We ran B1WC on tetragonal CaMgTe2 (space group #123) (remark: doubtful: it includes the strain energy of another functional's geometry) and found that its energy of mixing from CaTe and MgTe in the Fm-3m structure is 50.99 meV/atom.